Computed values

* amorphous InGaZnO4 cooled from the melt at 270 K/ps, O atom (bonded to 1 In and 2 Ga; 3.05 Å from the defect) at interstitial H (charge -1; as a hydroxyl; nearest metals In at 2.6 Å, In at 2.7 Å, Ga at 2.8 Å, In at 2.8 Å and In at 3.0 Å): r²SCAN (remark: not checked against measurements; a learned potential made the glass; metals trap two of the electrons, and in HSE06 such forms are almost never as stable as charge +1; includes a lasting rearrangement of the glass; without the cell's charged background, about 0.2 eV higher per unit of positive charge; with the core hole its sign may differ) ΔEB(O 1s, initial state) with respect to the pristine-film O average 0.62 eV, defect-induced initial-state shift in the O 1s binding energy of the same atom -0.05 eV